TiAl₃ in I4/mmm, No. 139, Na diffusion via vacancies, on Al's site, paired with a vacancy of Al, rich limits set by the pure elements or spontaneous vacancies, ignoring other compounds by RPBE on r²SCAN geometries (remark: the same calculation in r2SCAN missed its lab check; an upper bound; diffusion in real samples may be far faster) -> E_a for diffusion, equilibrium c_v, Ti-rich 2.71 eV, E_a for diffusion, equilibrium c_v, Al-rich 3.22 eV
NiSi in Pnma, No. 62, vacancy-mediated Ni self-diffusion, self-diffusion, axes b < a < c, rich limits set by the pure elements or spontaneous vacancies, ignoring other compounds by PBEsol on r²SCAN geometries (remark: the same calculation in r2SCAN missed its lab check; an upper bound; diffusion in real samples may be far faster) -> E_a for diffusion, equilibrium c_v, Ni-rich 4.55 eV, E_a for diffusion, equilibrium c_v, Si-rich 3.37 eV